First-principles data

4H-SiC (P63mc), C on Si's site next to Sc on Si's site, 4H polytype, charge 0, Cs symmetry, local vibrational mode: the 2nd highest of 4 by r2SCAN (remark: may lie within the host's longitudinal optical band) -> fraction of the mode's kinetic energy localized on the defect's C atom 0.47, E_kin(atom)/E_kin(mode) for one C at 1.55 Å from the defect C 0.12, E_kin(atom)/E_kin(mode) for one C at 1.56 Å from the defect C 0.11, E_kin(atom)/E_kin(mode) for one C at 1.42 Å from the defect C 0.11, angle of the mode eigenvector to the crystallographic c axis at the defect's carbon atom 90 °
Si0.5Ge0.5(100), with OH on each dimer's Si and H on its Ge, on alternate sides of the row, recoil ejection of OH from the surface, OH recoiling as a unit along the outward normal, bound to the surface by 1 O–Si bond, its O initially 0.57 Å below the uppermost atom, 1.22 nm² supercell at 0 K by r2SCAN -> O–Si bond length to the surface before the recoil 1.66 Å, O-H bond length within the group (before the kick) 0.96 Å, initial net Bader charge of the group -0.80 e, pre-kick Bader charge of the kicked O -1.46 e
third transition state in the aqueous cleavage of the Si-N bond of Si(NHSiH3)F2-NHSiH3 (a cluster model of silicon nitride) by HF with H3O⁺, 3 further explicit waters, etchant at 1 mol/L, its parts already together, associative path; at this point: H transfer by ωB97M-V/SMD//B3LYP-D4 -> Wiberg bond index of the Si–N bond to the leaving group 0.57, IAO partial charge of the central Si 1.96 e, leaving N atom charge (IAO) -0.96 e
isolated neutral He–Ti diatomic system, ΔE = E_pair − ΣE_atom, lowest electronic state identified by scalar-relativistic Hartree-Fock (remark: not checked against measurements) -> interaction energy at a separation of 0.05 Å 8935.5 eV, interaction energy at a separation of 0.07 Å 5686.7 eV, interaction energy at a separation of 0.1 Å 3383.7 eV, interaction energy at a separation of 0.125 Å 2395.9 eV, interaction energy at a separation of 0.15 Å 1787.0 eV, interaction energy at a separation of 0.2 Å 1096.4 eV
the fcc Cu(111) / 7 atomic planes of N-terminated rock-salt TiN(111) / fcc Cu(111) junction, listed from the bottom up, matched at 13:9:13 surface cells, strained by up to 1%, each crystal's close-packed rows turned from the last one's by 14° then 14°, the two leads twinned by r2SCAN (remark: this method missed its lab check; an idealized interface) -> adhesion energy between the TiN and the upper Cu 1.85 J m⁻²
non-crystalline silicon oxycarbide containing 9 atom % C but no H (simulation cell Si42C10O64), reaction Si-O + HCl → Si-Cl + H-O of one molecule with one Si-O bond, single site chosen for a low-energy transition state: bond length 1.65 Å, Si under attack with 3 O and 1 C neighbors, departing O with 2 Si neighbors and a bond angle of 92° by transition-state theory on r2SCAN+rVV10 (remark: not checked against measurements; the glass is a bond-switching model; may be several orders of magnitude too high; the highest of 2 saddles; no tunnelling or back reaction) -> lg k at 25 °C (rate constant k in s⁻¹, reactant molecule already beside the bond) 2.2, log10 of the number of reactions per bond per second at 25 °C when equilibrated with the gas at 1 bar 2.2
(101) face of low cristobalite (SiO2) bearing 4.9 F atoms per nm², etch step (*O)3SiF + HF(g) + HF(g) → (*O)2SiF2 + *OH + HF(g) (HF breaking the Si-O back bond, with a second HF as the proton's relay), 1.63 nm² surface cell by HSE06-D3(BJ)//r2SCAN+rVV10 (remark: not checked against measurements; a better way to the gas may need less) -> desorption energy E_des of the volatile product 0.31 eV
SiF4 on the Si-terminated (111) surface of NiSi2 by rev-vdW-DF2 -> ΔZPE of adsorption 0.02 eV, sum of net atomic Bader charges over the adsorbate -0.05 e, ΔWF on adsorption, 1.15 nm² per adsorbate 0.00 eV, highest-frequency harmonic mode of the adsorbate 982 1/cm
a-Si3N4 with an areal density of 4.3 per nm² for NH2 and 4.3 per nm² for NH, reaction N-H* + HfCp(OMe)3 → N-Hf(C5H5)(OMe)2* + MeOH (HfCp(OMe)3 = (cyclopentadienyl)trimethoxohafnium) at a full inhibitor layer of acetylacetone (enol) (bound by Hacac + NH2* → C5H7O2* + NH3; 3.4 per nm²), less one molecule per cell,, 1.16 nm² supercell by optB88-vdW//r2SCAN+rVV10 (remark: not checked against measurements; its edge-sharing tetrahedra may be unusually reactive; one patch of a glass that a learned potential made; the slab has a lower form) -> transition-state energy relative to the separated reactants 0.76 eV, activation energy from the adsorbed state 1.74 eV, TS energy on the inhibited surface relative to that on the uninhibited surface, each at its best site 1.39 eV, energy of the adsorbed products relative to the separated reactants 0.38 eV, E(separated products) − E(separated reactants) 0.68 eV
the gas-phase dissociative ionization e⁻ + La(SH) → La⁺ + SH + 2 e⁻ by r2SCAN-D4//ωB97X-D3(BJ) (remark: not checked against measurements; an atom's spin-orbit lowering may be too small) -> 0 K thermochemical threshold energy 9.31 eV
bare Mo(110) surface, ordered monolayer of the phosphonic acid C8H19O3P (R-PO(OH)2 → RPO3* + H2, R = octyl), Γ = 4.77 molecules nm⁻², 1/cell by BEEF-vdW on rev-vdW-DF2 geometries (remark: not checked against measurements) -> average reaction energy per adsorbate (uncoated surface and gas as reference, negative = favourable) -3.19 eV, work function of the surface without the monolayer 4.79 eV
Mo(NH2)Br adsorbate on the mixed molybdenum/nitrogen termination of beta-Mo2N(001) by r2SCAN+rVV10//rev-vdW-DF2 (remark: the same calculation in rev-vdW-DF2 missed its lab check; the program warned about an electronic state) -> E_f (vs. Mo(s), HBr(g), NH3(g), H2(g)) -2.38 eV
an adlayer of atomic C on Ir(111), 1.03 nm² cell by RPBE//rev-vdW-DF2 -> adsorbate formation energy averaged over the layer, 11.6 nm⁻², with chemical potentials set by CH4(g) and H2(g) 2.89 eV, adsorbate formation energy averaged over the layer, 12.6 nm⁻², with chemical potentials set by CH4(g) and H2(g) 3.05 eV
gaseous SiBr2I⁺, singlet, cation of: dibromoiodosilyl radical by ωB97X-D3(BJ) -> Si–Br distance (center to ligand) 2.109 Å, Si–I interatomic distance 2.302 Å, angle between two Si–Br bonds 118 °, Br-Si-I bond angle 121 °
orthorhombic NbNiB2 (Pnma, #62), r2SCAN cell and atomic positions, with c > a > b by HSE06 + Boltzmann transport with a constant relaxation time (remark: the same calculation in r2SCAN missed its lab check on Hall coefficients for a constant mean free path; so anisotropic that a polycrystal's value can lie far from the mean) -> ordinary Hall coefficient R_0 at 295 K in a weak field parallel to a (negative for electron-like carriers) -5.58 ×10⁻¹⁰ m³/C, ordinary Hall coefficient R_0 at 295 K in a weak field parallel to b (negative for electron-like carriers) 6.69 ×10⁻¹⁰ m³/C, low-field ordinary R_H (295 K, H ∥ c) 1.16 ×10⁻¹⁰ m³/C, orientationally averaged weak-field ordinary Hall coefficient at 295 K 0.757 ×10⁻¹⁰ m³/C
sellaite (magnesium fluoride), molybdenum on the magnesium site (MoMg), optimal growth conditions for doping, Mo at 0 eV and Mg at -4.57 eV on a chemical-potential scale where the pure elements are 0 by r2SCAN with HSE06 band edges (remark: an unsure finite-size correction; not checked against measurements) -> defect formation energy at the valence band maximum (q = +4) -7.30 eV, defect formation energy at the valence band maximum (q = +3) -7.92 eV, defect formation energy at the valence band maximum (q = +2) -7.23 eV
parallel-aligned BN homobilayer undergoing in-plane interlayer translation from Ab Bc to Ab Ca registry, anion sites in capitals, lowest plane first, at a biaxial strain of -1% by optB86b-vdW (remark: not checked against measurements; sensitive to the choice of valence shells) -> FK-model line energy of a shear stacking boundary 0.715 eV/nm, E_DW (tensile wall, FK model) 1.165 eV/nm, width of a tensile domain wall in the Frenkel–Kontorova model 11.21 nm
monoclinic gallium oxide, sodium on the gallium site (NaGa), most stable geometry for each charge state by HSEsol (remark: not checked against measurements) -> V_rel (q = -1, E_F = VBM) 8.5 Å3, Ω_rel for q = -1 with E_F at the conduction-band minimum 1.4 Å3
*AlHF → *AlH + *F over Rh(111) by optB88-vdW//rev-vdW-DF2 (remark: this method puts whole depositions too far uphill; a bond is so stretched that an adsorbate may be little more than its pieces) -> energy change of the surface reaction, each species adsorbed on its own 2.19 eV
amorphous InGaZnO_x (In/Ga/Zn molar ratio 1/3/2), O atom (bonded to 1 Ga and 2 Zn; 3.04 Å from the defect) at an O vacancy holding one H (charge -1; as H on metal; the missing O was bonded to 3 Ga; nearest metals Ga at 1.4 Å, In at 2.1 Å, Zn at 2.4 Å, Ga at 3.3 Å and Ga at 3.4 Å) by HSE06 on r2SCAN geometries (remark: such values missed their lab check; a learned potential made the glass; metals trap two of the electrons, and in HSE06 such forms are almost never as stable as charge +1) -> electric quadrupole coupling constant C_Q of the O-17 nucleus 5.40 MHz
the gas-phase reaction cyclo[C(CH3)(SiCl3)CHCHCHCH] → cyclo[C(CH2)CHCHCHCH] + SiHCl3 by transition-state theory on CCSD(T)//PBE0-D3(BJ) with Lindemann falloff (remark: the same calculation in ωB97M-V missed its lab check on main-group rates) -> log10(k_uni/s⁻¹) at 300 °C, 100 Pa N2 buffer gas -18.5
a single Ru adatom on one layer of pseudomorphic Ag on Ru(0001) by transition-state theory on RPBE with r2SCAN+rVV10's prefactor (remark: not checked against measurements; the search for paths was incomplete; a saddle lies slightly off the traced path; the added element's arrangement is assumed; the prefactor is assumed, and may be tenfold off) -> Γ_ex per path for adatom exchange with a surface atom at 25 °C 550000 s⁻¹, Γ_ex per path for adatom exchange with a surface atom at 100 °C 1.1e+07 s⁻¹, Γ_ex per path for adatom exchange with a surface atom at 250 °C 3.3e+08 s⁻¹, Γ_ex per path for adatom exchange with a surface atom at 400 °C 2.1e+09 s⁻¹
gas-phase reaction TiF(OH)3 → TiF(OH)2 + OH by a collision-limit estimate on ωB97M-V//PBE0-D3(BJ) (remark: not checked against measurements) -> log10(k∞,max/s⁻¹) at 200 °C -28.7, log10(k∞,max/s⁻¹) at 300 °C -20.5, log10(k∞,max/s⁻¹) at 400 °C -14.8
an isolated pair of neutral H and Ti atoms, lowest electronic state found, relative to the separate atoms by scalar-relativistic MP2 (remark: not checked against measurements; less sure, as one determinant describes the pair poorly) -> interaction energy at a separation of 1.3 Å -0.225 eV
bare W(110), C atom (in C6H17N3Si; bonded to 2 H and N, and to 3 W of the surface) of reacted SiH(NMe2)3 (split into C6H18N3Si (on W) and H (on W)), coverage 0.88 per nm² by r2SCAN ΔSCF on r2SCAN+rVV10 geometries (remark: not checked against measurements; other products may be lower) -> C 1s core-level shift relative to C bonded to 3 H and N in gas-phase SiH(NMe2)3, with the work function of the adsorbate-free surface added -0.78 eV, initial-state part of the C 1s shift (relative to C bonded to 3 H and N in gaseous SiH(NMe2)3, after adding the adsorbate-free surface's work function) 2.69 eV, final-state (screening) part of the C 1s shift (relative to C bonded to 3 H and N in gaseous SiH(NMe2)3, after adding the adsorbate-free surface's work function) -3.47 eV
hexagonal aluminum nitride (AlN) (P6_3mc, #186), inversion domain boundary of the type IDB* on (10-10), at a hole carrier density n_h of 2×10^20 cm^-3 by PBEsol on r2SCAN geometries (remark: not checked against measurements) -> planar fault energy 249 mJ/m²
amorphous InGaZnO_x (In/Ga/Zn molar ratio 1/1/2), Zn atom (neighbours O at 2.03, 2.03, 2.07, 2.19 and 2.23 Å; H at 1.78 Å; nearest metal In at 3.13 Å; 1.78 Å from the defect) at interstitial H (charge 0; as H on metal; nearest metals Zn at 1.8 Å, Ga at 2.7 Å, Zn at 2.9 Å, In at 2.9 Å and In at 3.2 Å) by LAK on r2SCAN geometries (remark: a learned potential made the glass; the structure isn't a minimum in HSE06; this form is never the stable one in HSE06) -> spin-up minus spin-down s-electron count in the atomic PAW sphere 0.000 electrons, on-site p spin magnetisation within the PAW radius 0.016 electrons, n_d↑ − n_d↓ in the atom's PAW sphere 0.061 electrons
the reaction Ti(NH2)Cl2* + H* → Ti(NH2)Cl* + HCl* on N/Ti-terminated TiN(100) by harmonic transition-state theory on rev-vdW-DF2 (remark: this method missed its lab check on barriers; only an estimate, as no saddle converged; a reactant or product has no intact minimum) -> common logarithm of the rate constant of the forward reaction in s⁻¹ per site, at 200 °C and unit coverages -8.6, common logarithm of the rate constant of the forward reaction in s⁻¹ per site, at 300 °C and unit coverages -4.7, common logarithm of the rate constant of the forward reaction in s⁻¹ per site, at 400 °C and unit coverages -1.9
a-Al2O3 with 7.2 F atoms/nm², etch step *AlF + HF(g) → *AlF-F + H (on 1 O) (HF splitting its H-F bond), at a site with one Al that starts bonded to F at 1.78, O at 1.80, O at 1.88, O at 1.88 and O at 1.88 Å, 1.11 nm² cell by r2SCAN+rVV10 (remark: a surface atom is also pulled from its site; one patch of a glass that a learned potential made; one site of one small amorphous model; the surface is metastable, as it has a lower form) -> Δμ_⊥ per cell (initial surface → adsorbed products, outward positive) -0.14 e Å
holes self-trapped as a peroxide in the +2 charge state in amorphous indium gallium oxide (In:Ga atomic ratio 1:2), mean across valence-band-edge sites, ε_F at the CBM, defect-free film as reference by HISS (remark: a learned potential made the glass; not checked against measurements, and a related check on crystals missed) -> ΔE_f (charge +2) 4.46 eV
the reaction cyclo[CH(SiI)CHCHCHCH]* → cyclo[CH(Si)CHCHCHCH]* + I* on Si-terminated NbSi2(10-12) by rev-vdW-DF2 -> I-Si separation at the saddle point for the dissociating bond 3.04 Å, magnitude of the imaginary frequency at the transition state in the rigid-slab approximation 62 1/cm, Q_ads^TS (Bader, net) -0.29 e, zero-point energy contribution to the forward activation barrier -0.01 eV
N at the Ir(111)/α-quartz SiO2(0001) coincidence interface with O-terminated SiO2, preferred site, area per solute 0.83 nm², surface cell ratio 13:4, relative rotation 13.9°, residual SiO2 strain -0.4% / -0.4% by r2SCAN (remark: an idealized interface, with no sites tried inside the SiO2; the partner has distorted) -> solute-to-nearest-Ir distance for the N solute 1.84 Å, Bader charge of the N solute -0.80 e, Voronoi volume of the N solute 12.0 Å3